Relaxed structures from a DFT study of these cases:
- HfCl4 adsorbed on a full inhibitor layer of ethanol (bound by EtOH + OH* → C2H5O* + H2O; 3.4 per nm²) on amorphous MoO3 with 4.1 OH per nm² (a model of molybdenum's native oxide)
- the reaction O-H* + HfCl4 → O-HfCl3* + HCl at a full inhibitor layer of ethanol (bound by EtOH + OH* → C2H5O* + H2O; 3.4 per nm²) on amorphous MoO3 with 4.1 OH per nm² (a model of molybdenum's native oxide)
- the reaction [C2H5O]* + HfCl4 → Cl* + [C2H5O]HfCl3 at a full inhibitor layer of ethanol (bound by EtOH + OH* → C2H5O* + H2O; 3.4 per nm²) on amorphous MoO3 with 4.1 OH per nm² (a model of molybdenum's native oxide)
- HfCl4 adsorbed on a full inhibitor layer of ethanol (bound by EtOH + OH* → C2H5O* + H2O; 3.4 per nm²), less one molecule per cell, on amorphous MoO3 with 4.1 OH per nm² (a model of molybdenum's native oxide)
- the reaction O-H* + HfCl4 → O-HfCl3* + HCl at a full inhibitor layer of ethanol (bound by EtOH + OH* → C2H5O* + H2O; 3.4 per nm²), less one molecule per cell, on amorphous MoO3 with 4.1 OH per nm² (a model of molybdenum's native oxide)
- the reaction [C2H5O]* + HfCl4 → Cl* + [C2H5O]HfCl3 at a full inhibitor layer of ethanol (bound by EtOH + OH* → C2H5O* + H2O; 3.4 per nm²), less one molecule per cell, on amorphous MoO3 with 4.1 OH per nm² (a model of molybdenum's native oxide)

They can include metastable forms and reference structures, such as a clean host or a free molecule. Learned potentials proposed many of the starting structures, and made any amorphous part.

A slab (C10Cl4H26HfMo24O75), relaxed in r2SCAN+rVV10 with the first 43 atoms held:
140
Lattice="13 0 0 -6.5 11.2583 0 0 0 30" pbc="T T F"
O -2.151 4.494 6
O -0.95 9.185 7.229
O 8.567 1.091 7.396
Mo -2.117 4.834 7.626
O -1.539 6.527 7.747
O 6.435 5.624 7.984
O 9.152 5.327 8.115
O -0.499 4.087 8.322
O 10.257 3.019 8.43
O 5.813 8.746 8.506
O 2.169 2.164 8.592
O 3.189 4.625 8.637
Mo -1.074 8.255 8.609
O 0.763 7.199 8.722
Mo 8.963 1.84 8.828
O 2.924 8.847 8.979
O 7.749 3.328 9.081
Mo 7.602 5.463 9.164
O -2.623 8.65 9.317
O 4.824 2.537 9.488
Mo 2.947 3.269 9.6
O 0.022 9.267 9.84
O 9.829 0.616 9.915
O -0.38 1.605 9.937
O 7.693 7.056 9.885
Mo 1.635 8.255 9.87
Mo -0.291 3.282 9.985
O -5.095 9.765 10.029
O 7.378 1.193 10.089
Mo 6.277 8.704 10.109
O -2.503 11.09 10.23
Mo 6.331 2.698 10.397
O 1.331 3.843 10.587
O 6.424 4.612 10.554
O -1.199 6.78 10.633
O 5.244 7.024 10.683
O 5.21 9.742 10.908
Mo -3.538 9.984 10.949
O 9.081 5.018 10.977
O -1.529 3.874 11.064
O 2.178 7.141 11.236
O 3.85 4.557 11.278
O 2.118 9.838 11.312
O 3.026 2.053 11.459
Mo 9.029 0.25 11.63
O 9.085 2.452 11.698
Mo 4.89 5.781 11.879
O -2.729 8.57 11.974
O 5.981 2.475 12.064
Mo 9.674 4.043 12.293
Mo -1.511 7.217 12.262
O 7.068 8.264 12.405
O -4.07 10.906 12.351
O 10.326 0.186 12.674
O 0.151 7.762 12.73
O 7.557 0.546 12.882
O -2.103 5.696 12.927
O 6.222 5.221 13.007
Mo 2.762 1.7 13.147
O 0.872 1.981 13.129
O 3.929 6.655 13.093
Mo 1.982 7.236 13.227
O 4.623 0.739 13.549
O 11.07 2.996 13.525
O 8.616 4.376 13.648
O 3.359 3.099 13.868
Mo 6.292 1.275 13.961
Mo 7.149 8.362 14.135
O 1.549 5.941 14.226
O 2.343 8.594 14.154
Mo -0.574 2.149 14.311
O -1.815 7.901 14.397
O 6.472 3.005 14.582
O -4.475 9.271 14.607
Mo 6.706 4.884 14.826
O 5.714 9.167 14.815
H -2.117 10.59 14.768
O 7.417 6.674 14.853
O 11.959 0.591 14.983
O 2.36 0.776 14.982
O 6.589 0.463 15.403
O 5.197 5.25 15.422
O -0.055 3.1 15.605
H -1.313 5.428 15.68
O -2.274 10.271 15.676
H 1.385 9.868 15.999
Mo -2.023 8.252 16.08
O 3.362 10.334 16.099
Mo -4.099 10.918 16.381
O 7.57 4.53 16.523
H 3.02 4.697 16.515
Mo 5.136 10.273 16.48
H -2.593 4.595 16.579
C -1.874 5.416 16.619
O -5.818 10.539 16.644
H 2.537 3.018 16.747
O -2.689 6.626 16.686
C 2.206 9.705 16.69
H 4.93 3.017 16.836
O -0.485 8.301 16.758
H 2.416 8.636 16.756
C 3.001 3.878 17.233
O -3.545 9.069 17.214
O 5.17 8.854 17.388
O 2.819 0.619 17.7
C 4.386 3.47 17.672
H -0.375 4.394 17.715
O 11.582 0.337 17.754
H 0.187 1.604 17.795
C -0.959 5.311 17.812
H -0.256 6.144 17.851
H 8.454 7.422 17.917
H 8.302 0.138 17.957
C 1.934 10.317 18.041
H 2.377 4.164 18.079
O 5.209 4.563 18.16
C -4.282 8.413 18.283
Mo 7.486 4.392 18.356
H 7.799 8.981 18.437
H 1.011 9.883 18.43
C -0.591 1.242 18.474
H 4.333 2.725 18.469
H 11.768 2.089 18.737
O 9.121 4.322 18.734
H -1.533 5.272 18.737
H 2.74 10.105 18.746
Cl 2.824 6.837 18.772
Cl 6.964 2.356 19.2
O 7.005 5.855 19.226
H -2.545 7.753 19.37
H -5.863 11.009 19.426
Hf 4.889 6.059 19.548
C -3.45 8.341 19.535
C -0.007 0.585 19.702
H -3.17 9.339 19.875
H 0.595 1.315 20.246
H -4.036 7.858 20.32
H 12.207 0.215 20.36
Cl 5.591 8.088 20.57
Cl 4.387 4.673 21.326

A slab (C8ClH21Mo24O74), relaxed in r2SCAN+rVV10 with the first 43 atoms held:
128
Lattice="13 0 0 -6.5 11.2583 0 0 0 30" pbc="T T F"
O -2.151 4.494 6
O -0.95 9.185 7.229
O 8.567 1.091 7.396
Mo -2.117 4.834 7.626
O -1.539 6.527 7.747
O 6.435 5.624 7.984
O 9.152 5.327 8.115
O -0.499 4.087 8.322
O 10.257 3.019 8.43
O 5.813 8.746 8.506
O 2.169 2.164 8.592
O 3.189 4.625 8.637
Mo -1.074 8.255 8.609
O 0.763 7.199 8.722
Mo 8.963 1.84 8.828
O 2.924 8.847 8.979
O 7.749 3.328 9.081
Mo 7.602 5.463 9.164
O -2.623 8.65 9.317
O 4.824 2.537 9.488
Mo 2.947 3.269 9.6
O 0.022 9.267 9.84
O 9.829 0.616 9.915
O -0.38 1.605 9.937
O 7.693 7.056 9.885
Mo 1.635 8.255 9.87
Mo -0.291 3.282 9.985
O -5.095 9.765 10.029
O 7.378 1.193 10.089
Mo 6.277 8.704 10.109
O -2.503 11.09 10.23
Mo 6.331 2.698 10.397
O 1.331 3.843 10.587
O 6.424 4.612 10.554
O -1.199 6.78 10.633
O 5.244 7.024 10.683
O 5.21 9.742 10.908
Mo -3.538 9.984 10.949
O 9.081 5.018 10.977
O -1.529 3.874 11.064
O 2.178 7.141 11.236
O 3.85 4.557 11.278
O 2.118 9.838 11.312
O 3.027 2.056 11.457
Mo 9.03 0.248 11.628
O 9.08 2.455 11.696
Mo 4.895 5.774 11.883
O -2.739 8.566 11.974
O 5.975 2.464 12.059
Mo 9.682 4.04 12.283
Mo -1.509 7.225 12.26
O -4.076 10.907 12.347
O 6.991 8.268 12.442
O 10.323 0.189 12.679
O 0.155 7.775 12.723
O 7.548 0.534 12.858
O -2.1 5.71 12.933
Mo 2.771 1.71 13.147
O 0.881 2.019 13.129
O 6.168 5.164 13.068
O 3.925 6.653 13.086
Mo 1.965 7.194 13.224
O 11.072 3.013 13.519
O 4.605 0.733 13.556
O 8.619 4.386 13.627
O 3.376 3.106 13.862
Mo 6.294 1.235 13.965
O 1.506 5.836 14.122
Mo 7.082 8.372 14.171
Mo -0.568 2.171 14.304
O 2.311 8.486 14.251
O -1.79 7.939 14.395
O 6.542 2.935 14.587
O -4.526 9.268 14.625
Mo 6.771 4.836 14.847
H -2.146 10.602 14.775
O 11.962 0.594 14.926
O 7.339 6.679 14.859
O 5.662 9.175 14.895
O 2.33 0.781 14.973
O 6.59 0.368 15.375
O -0.084 3.097 15.629
O 5.325 5.053 15.644
O -2.313 10.274 15.68
H -1.146 5.608 15.773
H 1.39 9.724 16.041
Mo -2.064 8.269 16.072
O 3.306 10.409 16.12
O 7.92 4.491 16.342
H -2.53 4.637 16.26
Mo -4.135 10.941 16.383
Mo 5.089 10.376 16.491
C -1.891 5.47 16.563
O -2.77 6.632 16.621
O -5.855 10.587 16.667
O -0.559 8.29 16.824
C 2.192 9.772 16.771
H 2.505 8.755 17.027
O -3.601 9.069 17.204
O 5.093 9.048 17.525
H 8.043 0.336 17.705
O 11.563 0.527 17.669
O 2.809 0.644 17.691
H -0.582 4.376 17.825
H 0.245 1.669 17.858
C -1.235 5.246 17.901
H 8.412 7.405 17.91
C 1.792 10.572 17.986
Mo 8.049 3.804 18.056
O 9.402 2.803 18.155
H -0.621 6.105 18.175
C -4.331 8.403 18.267
H 7.747 8.966 18.418
H 0.905 10.11 18.422
C -0.587 1.324 18.478
Cl 6.188 2.636 18.549
H -1.977 5.072 18.681
H 2.588 10.593 18.732
H -1.183 2.192 18.767
O 8.275 5.063 19.155
H -2.58 7.768 19.342
H -5.999 10.956 19.382
C -3.491 8.342 19.517
C -0.101 0.554 19.685
H -3.221 9.344 19.855
H 12.06 0.203 20.288
H 0.522 1.206 20.298
H -4.055 7.842 20.307

A molecule (C2Cl3H5HfO), relaxed in r2SCAN+rVV10:
12
C2Cl3H5HfO
C -0.984 -0.946 -1.266
C 0.332 -1.08 -0.534
O 0.529 0.014 0.34
H -1.123 -1.793 -1.939
H -1.005 -0.029 -1.856
H -1.816 -0.925 -0.562
H 0.36 -1.995 0.064
H 1.172 -1.105 -1.233
Hf 0.613 1.52 1.428
Cl 0.541 0.828 3.647
Cl 2.596 2.646 0.974
Cl -1.216 2.867 0.937

A slab (C8Cl4H22HfMo24O75), relaxed in r2SCAN+rVV10 with the first 43 atoms held:
134
Lattice="13 0 0 -6.5 11.2583 0 0 0 27.5" pbc="T T F"
O -2.151 4.494 6
O -0.95 9.185 7.229
O 8.567 1.091 7.396
Mo -2.117 4.834 7.626
O -1.539 6.527 7.747
O 6.435 5.624 7.984
O 9.152 5.327 8.115
O -0.499 4.087 8.322
O 10.257 3.019 8.43
O 5.813 8.746 8.506
O 2.169 2.164 8.592
O 3.189 4.625 8.637
Mo -1.074 8.255 8.609
O 0.763 7.199 8.722
Mo 8.963 1.84 8.828
O 2.924 8.847 8.979
O 7.749 3.328 9.081
Mo 7.602 5.463 9.164
O -2.623 8.65 9.317
O 4.824 2.537 9.488
Mo 2.947 3.269 9.6
O 0.022 9.267 9.84
O 9.829 0.616 9.915
O -0.38 1.605 9.937
O 7.693 7.056 9.885
Mo 1.635 8.255 9.87
Mo -0.291 3.282 9.985
O -5.095 9.765 10.029
O 7.378 1.193 10.089
Mo 6.277 8.704 10.109
O -2.503 11.09 10.23
Mo 6.331 2.698 10.397
O 1.331 3.843 10.587
O 6.424 4.612 10.554
O -1.199 6.78 10.633
O 5.244 7.024 10.683
O 5.21 9.742 10.907
Mo -3.538 9.984 10.949
O 9.081 5.018 10.977
O -1.529 3.874 11.064
O 2.178 7.141 11.236
O 3.85 4.557 11.278
O 2.118 9.838 11.312
O 2.998 2.058 11.459
Mo 9 0.261 11.622
O 9.045 2.453 11.641
Mo 4.893 5.78 11.9
O 5.941 2.444 12.054
O -2.655 8.635 12.064
Mo -1.507 7.222 12.247
O 7.315 8.216 12.211
Mo 9.669 4.014 12.272
O -4.096 10.927 12.32
O 10.299 0.215 12.662
O 0.13 7.72 12.807
O 7.52 0.579 12.886
O -2.173 5.77 12.97
Mo 2.645 1.728 13.135
O 0.778 2.019 13.054
O 6.17 5.295 13.051
O 3.859 6.649 13.108
Mo 1.921 6.935 13.221
O 11.005 2.992 13.496
O 4.557 0.832 13.573
O 8.583 4.336 13.598
O 1.384 5.407 13.672
Mo 6.24 1.381 13.9
O 3.214 3.125 13.874
Mo 7.32 8.305 13.943
Mo -0.634 2.14 14.299
O -4.388 9.311 14.443
O 6.406 3.053 14.502
O 5.777 9 14.461
O 2.056 7.904 14.627
O 7.669 6.673 14.757
O 11.979 0.555 14.914
Mo 6.925 4.925 14.938
O -1.625 7.947 14.934
H -2.155 10.951 14.859
O 2.129 0.755 14.95
H 2.851 9.224 15.097
O 3.397 10.035 15.295
O 6.504 0.557 15.404
O -0.131 3.08 15.607
O 5.467 5.339 15.644
O -2.366 10.554 15.73
H 4.437 3.316 16.044
Mo 5.015 9.924 16.158
Cl 9.047 1.524 16.335
O 7.885 4.381 16.347
Mo -4.317 10.808 16.28
Mo -1.532 8.786 16.398
O 0.033 9.61 16.399
O 7.025 10.147 16.436
H 4.198 1.619 16.498
H 0.883 6.303 16.474
H -1.497 5.576 16.737
C 4.225 2.641 16.868
O 4.896 8.453 16.942
O -3.476 8.999 17.041
H 3.229 2.879 17.247
Hf 7.177 0.159 17.394
H 0.778 4.809 17.409
C 0.541 5.874 17.417
H -0.241 1.333 17.539
O 4.843 11.118 17.504
O 6.53 2.235 17.558
C -0.952 6.03 17.571
O -1.284 7.438 17.594
H 7.761 8.116 17.605
O 2.321 0.448 17.692
H -3.812 7.069 17.689
C -4.189 8.07 17.907
C 5.237 2.766 17.974
Mo 8.227 3.438 18.094
C 11.942 0.967 18.167
H 11.176 1.744 18.216
H 5.376 3.814 18.244
O 9.883 3.774 18.222
H 1.071 6.359 18.237
Cl 2.132 9.811 18.373
H -1.325 5.61 18.505
Cl -1.24 10.859 18.75
H 4.924 2.22 18.866
O 7.486 4.567 19.097
C -4.012 8.434 19.358
C 12.414 0.548 19.537
H -4.354 9.452 19.548
H -6.321 11.032 19.46
Cl 8.347 1.547 19.582
H -2.967 8.358 19.656
H -0.149 1.41 20.044
H 8.399 7.748 19.97
H 11.581 0.175 20.132

A slab (C8Cl4H22HfMo24O75), relaxed in r2SCAN+rVV10 with the first 43 atoms held:
134
Lattice="13 0 0 -6.5 11.2583 0 0 0 27.5" pbc="T T F"
O -2.151 4.494 6
O -0.95 9.185 7.229
O 8.567 1.091 7.396
Mo -2.117 4.834 7.626
O -1.539 6.527 7.747
O 6.435 5.624 7.984
O 9.152 5.327 8.115
O -0.499 4.087 8.322
O 10.257 3.019 8.43
O 5.813 8.746 8.506
O 2.169 2.164 8.592
O 3.189 4.625 8.637
Mo -1.074 8.255 8.609
O 0.763 7.199 8.722
Mo 8.963 1.84 8.828
O 2.924 8.847 8.979
O 7.749 3.328 9.081
Mo 7.602 5.463 9.164
O -2.623 8.65 9.317
O 4.824 2.537 9.488
Mo 2.947 3.269 9.6
O 0.022 9.267 9.84
O 9.829 0.616 9.915
O -0.38 1.605 9.937
O 7.693 7.056 9.885
Mo 1.635 8.255 9.87
Mo -0.291 3.282 9.985
O -5.095 9.765 10.029
O 7.378 1.193 10.089
Mo 6.277 8.704 10.109
O -2.503 11.09 10.23
Mo 6.331 2.698 10.397
O 1.331 3.843 10.587
O 6.424 4.612 10.554
O -1.199 6.78 10.633
O 5.244 7.024 10.683
O 5.21 9.742 10.907
Mo -3.538 9.984 10.949
O 9.081 5.018 10.977
O -1.529 3.874 11.064
O 2.178 7.141 11.236
O 3.85 4.557 11.278
O 2.118 9.838 11.312
O 2.997 2.063 11.467
Mo 9.031 0.249 11.627
O 9.086 2.445 11.671
Mo 4.893 5.773 11.893
O -2.74 8.564 11.972
O 5.966 2.462 12.056
Mo 9.684 4.025 12.27
Mo -1.508 7.23 12.261
O -4.086 10.899 12.348
O 7.045 8.253 12.416
O 10.306 0.186 12.705
O 0.166 7.801 12.712
O 7.537 0.537 12.819
O -2.104 5.721 12.932
Mo 2.714 1.705 13.148
O 0.818 1.986 13.132
O 6.115 5.123 13.092
O 3.914 6.697 13.073
Mo 1.978 7.274 13.21
O 11.109 3.016 13.458
O 4.553 0.767 13.55
O 8.61 4.351 13.605
Mo 6.273 1.21 13.941
O 3.28 3.1 13.895
O 1.526 5.937 14.126
Mo 7.106 8.334 14.148
O 2.312 8.618 14.217
Mo -0.587 2.193 14.348
O -1.803 7.954 14.389
O 6.55 2.876 14.611
O -4.527 9.241 14.651
H -2.21 10.711 14.708
O 7.351 6.639 14.832
O 5.666 9.129 14.827
Mo 6.799 4.809 14.88
O 12.084 0.577 15.018
O 2.238 0.748 14.99
H 2.917 9.67 15.162
O 6.558 0.249 15.287
O 0.016 3.198 15.558
O -2.356 10.356 15.609
O 5.369 5.005 15.714
O 3.415 10.331 15.743
O 10.227 2.496 16.046
H -0.569 5.946 16.036
Mo -1.873 8.405 16.063
O 8.002 4.424 16.268
Mo 5.088 10.345 16.415
Mo -4.183 10.892 16.376
H -1.845 4.833 16.495
O -0.299 8.663 16.583
O -5.912 10.45 16.685
C -1.306 5.728 16.815
O -2.305 6.787 16.877
Cl 2.714 6.993 17.037
Mo 8.967 3.023 17.07
H 5.261 2.381 17.238
O -3.445 9.118 17.226
O 7.833 1.621 17.36
O 4.991 8.925 17.425
H 0.053 1.651 17.646
O 11.442 0.392 17.666
O 2.705 0.612 17.689
H 6.44 0.279 17.944
H 0.092 4.756 18.087
C 5.68 2.292 18.242
C -0.647 5.557 18.157
C -0.732 1.346 18.344
C 6.783 1.262 18.276
Cl 6.628 6.546 18.31
H -0.118 6.467 18.443
H 11.632 2.21 18.548
O 9.629 3.558 18.533
H 6.037 3.274 18.564
Hf 4.392 7.234 18.644
H -3.751 7.656 18.628
C -3.695 8.745 18.605
H 4.871 1.995 18.912
H -1.383 5.302 18.92
H -4.679 9.141 18.864
H -1.636 8.855 19.232
H 7.229 1.169 19.27
H -2.55 10.365 19.448
H -6.057 11.131 19.382
C -2.607 9.277 19.504
C -0.172 0.743 19.61
Cl 3.787 5.337 19.904
H 0.456 1.488 20.103
H 12.029 0.445 20.288
Cl 4.006 8.849 20.294
H -2.816 8.995 20.537

A slab (C8Cl4H22HfMo24O75), relaxed in r2SCAN+rVV10 with the first 43 atoms held:
134
Lattice="13 0 0 -6.5 11.2583 0 0 0 27.5" pbc="T T F"
O -2.151 4.494 6
O -0.95 9.185 7.229
O 8.567 1.091 7.396
Mo -2.117 4.834 7.626
O -1.539 6.527 7.747
O 6.435 5.624 7.984
O 9.152 5.327 8.115
O -0.499 4.087 8.322
O 10.257 3.019 8.43
O 5.813 8.746 8.506
O 2.169 2.164 8.592
O 3.189 4.625 8.637
Mo -1.074 8.255 8.609
O 0.763 7.199 8.722
Mo 8.963 1.84 8.828
O 2.924 8.847 8.979
O 7.749 3.328 9.081
Mo 7.602 5.463 9.164
O -2.623 8.65 9.317
O 4.824 2.537 9.488
Mo 2.947 3.269 9.6
O 0.022 9.267 9.84
O 9.829 0.616 9.915
O -0.38 1.605 9.937
O 7.693 7.056 9.885
Mo 1.635 8.255 9.87
Mo -0.291 3.282 9.985
O -5.095 9.765 10.029
O 7.378 1.193 10.089
Mo 6.277 8.704 10.109
O -2.503 11.09 10.23
Mo 6.331 2.698 10.397
O 1.331 3.843 10.587
O 6.424 4.612 10.554
O -1.199 6.78 10.633
O 5.244 7.024 10.683
O 5.21 9.742 10.907
Mo -3.538 9.984 10.949
O 9.081 5.018 10.977
O -1.529 3.874 11.064
O 2.178 7.141 11.236
O 3.85 4.557 11.278
O 2.118 9.838 11.312
O 3.006 2.061 11.468
Mo 9.03 0.251 11.628
O 9.081 2.445 11.67
Mo 4.894 5.775 11.893
O -2.742 8.561 11.973
O 5.965 2.463 12.057
Mo 9.682 4.025 12.271
Mo -1.513 7.223 12.262
O -4.08 10.903 12.348
O 7.048 8.238 12.394
O 10.305 0.186 12.704
O 0.158 7.796 12.723
O 7.539 0.545 12.827
O -2.1 5.707 12.924
Mo 2.726 1.705 13.149
O 0.833 1.981 13.139
O 6.134 5.158 13.087
O 3.91 6.697 13.072
Mo 1.979 7.28 13.208
O 11.108 2.996 13.444
O 4.569 0.764 13.569
O 8.616 4.35 13.614
Mo 6.282 1.235 13.949
O 3.293 3.101 13.891
O 1.535 5.953 14.142
Mo 7.124 8.331 14.124
O 2.322 8.637 14.194
Mo -0.589 2.181 14.341
O -1.844 7.914 14.393
O 6.525 2.914 14.598
O -4.526 9.276 14.592
H -2.165 10.714 14.736
O 7.408 6.651 14.839
O 5.676 9.105 14.813
Mo 6.798 4.833 14.889
O 12.089 0.568 15.016
O 2.264 0.751 15.002
H 2.95 9.656 15.137
O 6.601 0.312 15.316
O -0.009 3.191 15.558
O -2.327 10.338 15.626
O 5.357 5.082 15.682
O 3.441 10.299 15.748
O 10.156 2.495 16.012
Mo -1.831 8.368 16.066
O 7.944 4.414 16.311
H -0.243 5.959 16.428
Mo 5.122 10.31 16.413
Mo -4.156 10.863 16.357
O -0.242 8.703 16.489
O -5.894 10.414 16.659
H -1.488 4.812 16.929
O -2.107 6.758 16.94
Cl 2.62 7.083 17.033
Mo 8.974 3.046 17.108
C -1.043 5.783 17.151
O -3.464 9.033 17.159
H 1.582 10.901 17.347
O 5.014 8.895 17.433
H 0.073 1.629 17.589
O 7.91 1.664 17.627
O 11.47 0.362 17.662
O 2.725 0.544 17.697
H 5.693 0.171 17.807
C 7.809 0.326 18.152
C -0.692 1.329 18.31
H -3.977 7.418 18.317
C -3.952 8.503 18.419
H 11.673 2.194 18.518
O 9.797 3.664 18.453
H -4.979 8.858 18.529
C 6.4 0.085 18.632
C -0.544 5.863 18.568
Cl 6.279 6.358 18.619
H 0.247 5.123 18.712
H -0.108 6.843 18.769
Hf 4.164 7.386 18.752
H 8.535 0.241 18.964
H -0.156 10.33 19.033
H -1.35 5.662 19.274
H -5.993 11.128 19.341
H 6.123 0.789 19.417
H -2.06 8.547 19.44
C -0.096 0.749 19.57
C -3.07 8.944 19.559
H -3.02 10.033 19.62
H 0.553 1.499 20.023
Cl 3.211 5.814 20.217
Cl 3.82 9.249 20.152
H 12.127 0.473 20.281
H -3.472 8.561 20.498

A slab (C8H22Mo24O75), relaxed in r2SCAN+rVV10 with the first 43 atoms held:
129
Lattice="13 0 0 -6.5 11.2583 0 0 0 27.5" pbc="T T F"
O -2.151 4.494 6
O -0.95 9.185 7.229
O 8.567 1.091 7.396
Mo -2.117 4.834 7.626
O -1.539 6.527 7.747
O 6.435 5.624 7.984
O 9.152 5.327 8.115
O -0.499 4.087 8.322
O 10.257 3.019 8.43
O 5.813 8.746 8.506
O 2.169 2.164 8.592
O 3.189 4.625 8.637
Mo -1.074 8.255 8.609
O 0.763 7.199 8.722
Mo 8.963 1.84 8.828
O 2.924 8.847 8.979
O 7.749 3.328 9.081
Mo 7.602 5.463 9.164
O -2.623 8.65 9.317
O 4.824 2.537 9.488
Mo 2.947 3.269 9.6
O 0.022 9.267 9.84
O 9.829 0.616 9.915
O -0.38 1.605 9.937
O 7.693 7.056 9.885
Mo 1.635 8.255 9.87
Mo -0.291 3.282 9.985
O -5.095 9.765 10.029
O 7.378 1.193 10.089
Mo 6.277 8.704 10.109
O -2.503 11.09 10.23
Mo 6.331 2.698 10.397
O 1.331 3.843 10.587
O 6.424 4.612 10.554
O -1.199 6.78 10.633
O 5.244 7.024 10.683
O 5.21 9.742 10.907
Mo -3.538 9.984 10.949
O 9.081 5.018 10.977
O -1.529 3.874 11.064
O 2.178 7.141 11.236
O 3.85 4.557 11.278
O 2.118 9.838 11.312
O 3.021 2.063 11.462
Mo 9.023 0.253 11.624
O 9.065 2.452 11.678
Mo 4.902 5.767 11.883
O -2.73 8.573 11.973
O 5.963 2.458 12.056
Mo 9.673 4.028 12.281
Mo -1.509 7.228 12.259
O -4.083 10.91 12.344
O 7.09 8.223 12.362
O 10.308 0.196 12.686
O 0.172 7.75 12.729
O 7.531 0.536 12.829
O -2.122 5.734 12.94
Mo 2.728 1.711 13.143
O 0.848 2.035 13.105
O 6.139 5.135 13.075
O 3.917 6.672 13.077
Mo 1.959 7.13 13.217
O 11.076 3.032 13.462
O 4.567 0.749 13.583
O 8.605 4.368 13.623
O 3.325 3.094 13.889
O 1.491 5.688 13.947
Mo 6.279 1.221 13.955
Mo 7.117 8.341 14.092
Mo -0.583 2.208 14.307
O -1.777 8.007 14.383
O 2.229 8.327 14.411
O 6.539 2.9 14.612
O -4.523 9.262 14.598
O 5.659 9.148 14.696
O 7.344 6.664 14.84
H -2.197 10.735 14.798
Mo 6.77 4.834 14.88
O 12.049 0.62 14.95
O 2.216 0.763 14.976
H 2.849 9.589 15.158
O 6.59 0.283 15.315
O -0.056 3.185 15.579
O 5.312 5.062 15.65
O 3.343 10.35 15.58
O -2.38 10.363 15.687
H -0.868 5.834 15.783
O 9.915 2.352 16.045
Mo -1.976 8.386 16.059
O 7.884 4.446 16.347
H -2.138 4.761 16.337
Mo 5 10.256 16.343
Mo -4.258 10.892 16.353
C -1.556 5.643 16.612
O -5.978 10.438 16.614
O -2.52 6.73 16.723
O -0.439 8.553 16.723
Mo 8.78 2.984 17.137
O 4.9 8.836 17.232
O -3.601 9.061 17.171
H 1.348 10.928 17.394
H -0.061 1.58 17.517
O 11.352 0.289 17.632
H 5.427 0.157 17.724
O 2.602 0.585 17.695
O 7.605 1.687 17.665
H -0.116 4.634 17.8
C -0.816 5.463 17.911
H 8.68 7.361 18.071
C 7.515 0.348 18.181
C 12.171 1.289 18.238
H -0.244 6.361 18.153
C -4.229 8.423 18.306
H 11.528 2.155 18.413
H 7.769 8.849 18.396
O 9.638 3.517 18.5
C 6.089 0.074 18.586
H -1.51 5.238 18.72
H 8.198 0.282 19.033
H -0.479 10.314 18.974
H -6.098 11.158 19.327
H 5.757 0.77 19.357
H -2.415 8.201 19.439
C -0.23 0.767 19.522
C -3.403 8.653 19.548
H -3.284 9.72 19.742
H 0.391 1.545 19.969
H 11.99 0.49 20.232
H -3.892 8.194 20.409
